{"formula": "bare Pt(111)", "case": "surface Pt atom (bonded to 9 Pt, and to Hf of the adsorbate; 0.1 Å above the adsorbate-free surface's top heavy atom; one of 2 alike) beside intact adsorbed Hf(NMe2)4, coverage 0.94 per nm²", "xc": "r2SCAN ΔSCF on r2SCAN+rVV10 geometries", "remark": "its lab check passed, but had no case like this", "binding energy of the Pt 4f7/2 photoemission line (zero at the Fermi level, calibrated using one measured line) [eV]": 71.01, "Pt 4f7/2 chemical shift referenced to the substrate's own Pt 4f7/2 line [eV]": -0.05, "initial-state contribution to the substrate-referenced platinum 4f7/2 binding-energy shift [eV]": -0.36, "screening component of the substrate-referenced platinum 4f7/2 binding-energy shift [eV]": 0.31}